Simulation summary

compound; symmetry; theory; theoretical band gap [eV]
lithium chloride LiCl2; P-1; r2SCAN50; 7.37